Simulation summary

Compound	Symmetry	Method	Result
rhombohedral Co4FeSi2	R-3m	PBEsol	calculated density 7.392 g cm⁻³; mean distance to the closest neighbouring atom 2.290 angstrom; length of lattice vector a 3.812 angstrom; c-axis length 18.63 angstrom; mean first-shell distance at the Co site 2.458 angstrom
orthorhombic CaCoMg2	Cmcm	r2SCAN	calculated density 2.857 g cm⁻³; mean distance to the closest neighbouring atom 2.750 angstrom; length of lattice vector a 4.124 angstrom; unit cell dimension b 10.45 angstrom; c-axis length 7.968 angstrom; mean distance d_avg of the 9 nearest atoms from the Co site 2.791 angstrom